Calculated properties

crystal; system; functional; remark; result
reaction AlH(CH3)2* → AlH(CH3)* + CH3* on Al-terminated RuAl(100) precovered with 2.5 acac per nm²; 1.61 nm² cell, acac: acetylacetonate; optB88-vdW//rev-vdW-DF2; this method puts whole depositions too far uphill; reaction energy relative to isolated adsorbed species, without coadsorbate interactions -0.89 eV
HfH(NH)Cl* → HfHCl* + NH* on Hf/N-terminated HfN(100); -; rev-vdW-DF2; this method puts whole depositions too far uphill; reaction energy relative to isolated adsorbed species, without coadsorbate interactions 1.87 eV
reaction Al(N(CH3)2)3* → Al(N(CH3)2)2* + N(CH3)2* on Al/Cu-terminated θ-CuAl2(101); -; optB88-vdW//rev-vdW-DF2; this method puts whole depositions too far uphill; reaction energy relative to isolated adsorbed species, without coadsorbate interactions 0.11 eV
glassy Nb2O5; reaction Nb-O + NH3 → Nb-NH2 + H-O of one molecule with one Nb-O bond, single typical site: bond length 2.01 Å, Nb under attack with 5 O neighbors, departing O with 3 Nb neighbors and angles to the bond of 105° and 124°; r²SCAN+rVV10; "this method missed its lab check on reaction energies; a learned potential made the glass; other bonds change too; the search is unsure in glasses with a metal"; energy of reaction from the separated gas molecule and glass, negative when energetically favored 0.35 eV
H-Ge(111) surface with each top Ge atom singly terminated; etch step (*Ge)SiH2F → *GeH + SiHF(g) (SiHF leaving), periodic slab with a lateral area of 1.25 nm²; rev-vdW-DF2//r²SCAN+rVV10; r2SCAN+rVV10 missed its lab check on desorption; energy change on reaction to the separated products 2.40 eV
fivefold site of GaF3(01-12); ligand transfer F* + NbCl5 → Cl* + NbFCl4, which hands Cl to a top Ga atom (originally bonded to 5 F), lateral cell area of 2.01 nm²; rev-vdW-DF2//r²SCAN+rVV10; "not checked against measurements; the ligand ends on another atom"; reaction energy at infinite separation of both reactants and products -0.46 eV
glassy Zr2Al2O7; reaction Zr-O + NH3 → Zr-NH2 + H-O of one molecule with one Zr-O bond, at one representative 2.17 Å Zr–O bond, attacked Zr coordinated by 7 O, leaving O by 1 Al and 2 Zr at 97° and 107° to that bond; r²SCAN on r²SCAN+rVV10 geometries; "the same calculation in r2SCAN+rVV10 missed its lab check on reaction energies; a learned potential made the glass; other bonds change too; the search is unsure in glasses with a metal; the attacked bond doesn't fully break"; energy of reaction from the separated gas molecule and glass, negative when energetically favored 2.86 eV
five-coordinate site of α-AlF3(01-12); ligand transfer F* + Si(CH3)3(NMe2) → NMe2* + SiF(CH3)3, which hands NMe2 to a top Al atom (originally bonded to 5 F), lateral cell area of 1.92 nm²; r²SCAN+rVV10; "not checked against measurements; the product has a lower form"; "reaction energy at infinite separation of both reactants and products 1.04 eV; product desorption energy 1.69 eV"
SiF2CH3(ads) → CH3(ads) + SiF2(ads) on Mo/Si-terminated t-MoSi2(110); -; r²SCAN+rVV10//rev-vdW-DF2; not checked against measurements; reaction energy relative to isolated adsorbed species, without coadsorbate interactions 0.56 eV
Si(110) capped by a monolayer of H, one on each topmost Si; "etch step (*Si)(*SiH)SiCl2 + Cl(g) → (*SiH)SiCl3 + *Si• (Cl• breaking the Si-Si back bond; once the site has reacted with 1 HCl), lateral cell area of 1.25 nm²"; HSE06-D3(BJ)//r²SCAN+rVV10; "not checked against measurements; other bonds change too; without the halogen atom's spin-orbit coupling"; reaction energy referenced to the separated reactants -3.00 eV
amorphous SiBCN with 8 at.% H (Si28B24N54C8H10 model); reaction B-C + HBr → B-Br + H-C of one molecule with one B-C bond, search over bonds of this kind, lowest result; rev-vdW-DF2 on r²SCAN+rVV10 geometries; "the same calculation in r2SCAN+rVV10 missed its lab check on reaction energies; the glass is a bond-switching model; this glass's gap and easiest reactions may be those of defects"; energy of reaction from the separated gas molecule and glass, negative when energetically favored -1.22 eV
amorphous Si3N4 functionalized with NH2 (4.3/nm²) and NH (4.3/nm²); etch step (*N)2(*NH)Si(NH2) + HF(g) + H2O(g) → (*N)2(*NH)SiF + H2O(g) + NH3(g) (HF replacing NH2, with H2O as the proton's relay), initial d(Si-N) = 1.71, 1.71, 1.81, 1.85 Å at the reacting Si, 1.71 Å bond broken, cell area 1.16 nm²; r²SCAN+rVV10; "not checked against measurements; its edge-sharing tetrahedra may be unusually reactive; one patch of a glass that a learned potential made; one site of one small amorphous model; the surface is metastable, as it has a lower form"; "energy of reaction for infinitely separated reactants and products -1.01 eV; final-state energy relative to the separated reactants (products still adsorbed) -2.03 eV; energy change on desorption of both gaseous product molecules 1.03 eV"
reaction CHCHC* → CHC* + CH* on Ni-terminated δ-Ni2Si(100) (axes b < a < c) precovered with 15.3 Si per nm²; simulation cell of 1.05 nm² in the surface plane; rev-vdW-DF2; not checked against measurements; reaction energy relative to isolated adsorbed species, without coadsorbate interactions -0.17 eV
CH3OH* → CH2OH* + H* on Ru(0001) already carrying 5.9 × 10¹⁴ O adatoms/cm²; simulation cell of 1.02 nm² in the surface plane; r²SCAN+rVV10//rev-vdW-DF2; not checked against measurements; reaction energy relative to isolated adsorbed species, without coadsorbate interactions 0.54 eV
C2 dissociation (C2* → 2 C*) over Ir(100); -; optB88-vdW//rev-vdW-DF2; not checked against measurements; reaction energy relative to isolated adsorbed species, without coadsorbate interactions -1.07 eV
the reaction SiH2I2* → SiHI2* + H* on Co/Si-terminated CoSi(100) precovered with 0.6 iPr-dad per nm²; 1.56 nm² cell, iPr-dad: 1,4-diisopropyl-1,4-diazabutadiene; r²SCAN+rVV10//rev-vdW-DF2; "not checked against measurements; an adsorbed state may be short-lived; it may split as it lands; the slab's lower magnetic state isn't used"; reaction energy relative to isolated adsorbed species, without coadsorbate interactions -0.31 eV
CH2C(CH)O* → CH2C(C)O* + H* on Al/Cu-terminated η2-CuAl(001) (axes b < c < a); -; r²SCAN+rVV10//rev-vdW-DF2; not checked against measurements; reaction energy relative to isolated adsorbed species, without coadsorbate interactions 0.60 eV
ligand loss from Pt(acac)(CH3C(O)CHC(CH2)O)* to give Pt(acac)* and CH3C(O)CHC(CH2)O* on Pt(111); acac: acetylacetonate; RPBE//rev-vdW-DF2; this method puts whole depositions too far uphill; reaction energy relative to isolated adsorbed species, without coadsorbate interactions -0.47 eV
the reaction CH3N(CH3)CH2CHN(CH3)CH3* → CH3N(CH3)CHCH2* + N(CH3)2* on Al-terminated NiAl(100); -; RPBE//rev-vdW-DF2; not checked against measurements; reaction energy relative to isolated adsorbed species, without coadsorbate interactions -1.63 eV
surface reaction SiH3SiH2SiH2_ads → SiH3SiH2_ads + SiH2_ads on Mo5Si3(110), Si termination; -; r²SCAN+rVV10//rev-vdW-DF2; "not checked against measurements; a bond is so stretched that an adsorbate may be little more than its pieces"; reaction energy relative to isolated adsorbed species, without coadsorbate interactions -0.38 eV
Al(C2H5)3Br* → Al(C2H5)2Br* + C2H5* on D0₂₃ ZrAl3(110) (Al-terminated); -; optB88-vdW//rev-vdW-DF2; this method puts whole depositions too far uphill; reaction energy relative to isolated adsorbed species, without coadsorbate interactions -0.57 eV
the reaction Si2H6* → SiH3SiH2* + H* on Si-terminated HfSi(210) (axes b < c < a); -; RPBE//rev-vdW-DF2; "not checked against measurements; an adsorbate has partly split"; reaction energy relative to isolated adsorbed species, without coadsorbate interactions -0.15 eV
organosilicate glass (SiCOH) with 25% of its bridges as Si-CH2-Si (Si32C16O48H32 model); reaction Si-C + CH3OH → Si-OCH3 + H-C of one molecule with one Si-C bond, a single 1.84 Å bond, picked for its low product energy, between the attacked Si (bound to 3 O, 1 C) and the leaving C (bound to 2 H, 2 Si, angles to the bond 106°, 111°, 117°); r²SCAN+rVV10; "this method missed its lab check on reaction energies; the glass is a bond-switching model"; energy of reaction from the separated gas molecule and glass, negative when energetically favored -1.32 eV
amorphous Si4O5N2; reaction Si-N + HCl → Si-Cl + H-N of one molecule with one Si-N bond, lowest found in a search over such bonds; r²SCAN on r²SCAN+rVV10 geometries; "the same calculation in r2SCAN+rVV10 missed its lab check on reaction energies; a learned potential made the glass"; energy of reaction from the separated gas molecule and glass, negative when energetically favored -1.38 eV
amorphous Ta2O5 with 4.7 OH per nm²; "reaction O-H* + O-Hf(NEtMe)3* → (O)2Hf(NEtMe)2* + HNEtMe (later ligand exchange; following O-H* + Hf(NEtMe)4 → O-Hf(NEtMe)3* + HNEtMe; the grafted Hf is bonded to one O and one OH of the surface), 1.27 nm² cell"; r²SCAN+rVV10; "not checked against measurements; may be largely strain; one patch of a glass that a learned potential made"; "E_rxn to fully separated products -0.22 eV; surface reaction energy excluding product desorption -1.18 eV; desorption energy of the gaseous product 0.96 eV"
the reaction SiH4* → SiH3* + H* on Si-terminated CoSi2(111) precovered with 2.7 (Cp) per nm²; 1.49 nm² cell; RPBE//rev-vdW-DF2; "not checked against measurements; the search may have missed a lower arrangement of the layer"; reaction energy relative to isolated adsorbed species, without coadsorbate interactions -0.44 eV
pristine GaSb(110); "etch step *GaCl + HCl(g) → *GaCl-Cl + H (on 1 Sb) (HCl splitting its H-Cl bond; once the site has reacted with 1 HCl), periodic slab with a lateral area of 1.58 nm²"; HSE06-D3(BJ)//r²SCAN+rVV10; "not checked against measurements; other bonds change too; the product isn't quite the equation's"; ΔE_rxn from isolated reactants to product -0.92 eV
α-cristobalite SiO2(101) terminated by 4.9 non-geminal single silanol groups per nm²; "reaction O-SiH2(NEt2)* + O3 → O-SiH2(NEtCHMe-OOOH)* (oxidant's insertion; following O-H* + SiH2(NEt2)2 → O-SiH2(NEt2)* + HNEt2; the grafted Si is bonded to one O of the surface), 1.63 nm² slab cell"; HSE06-D3(BJ)//r²SCAN+rVV10; not checked against measurements; E_rxn at the most stable site found (product vs. separated reactants) -2.49 eV
otherwise clean GaN(10-10) with one Mg atom in the nearest like top site that isn't bonded to the site; reaction H* + H* → H2(g) (recombinative desorption) at two bonded surface atoms (Ga-H and N-H), 1.32 nm² slab cell; RPBE//r²SCAN+rVV10; not checked against measurements; "E_rxn to fully separated products 1.44 eV; surface reaction energy excluding product desorption 1.48 eV; desorption energy of the gaseous product -0.04 eV"
clean InAs(110) surface; "etch step (*As)2(*AsCl)InCl → the surface without it + InCl(g) (InCl leaving; once the site has reacted with 1 Cl2), lateral cell area of 1.57 nm²"; HSE06-D3(BJ)//r²SCAN+rVV10; "not checked against measurements; it's only for a move to another site; other bonds change too"; reaction energy excluding product desorption 1.64 eV
reaction SiH3Cl* → SiH3* + Cl* on Si-terminated tetragonal WSi2(112) precovered with 4.0 N(CH3)2 per nm²; simulation cell of 1.24 nm² in the surface plane; rev-vdW-DF2; not checked against measurements; reaction energy relative to isolated adsorbed species, without coadsorbate interactions -0.79 eV
glassy GeS2; reaction S-S + HBr → S-Br + H-S of one molecule with one S-S bond, at one 2.06 Å bond picked as typical, with the attacked S bonded to 2 S, and the leaving S to 1 S and 1 Ge at an angle of 96° to the bond; r²SCAN+rVV10; "this method missed its lab check on reaction energies; a learned potential made the glass"; energy of reaction from the separated gas molecule and glass, negative when energetically favored 0.72 eV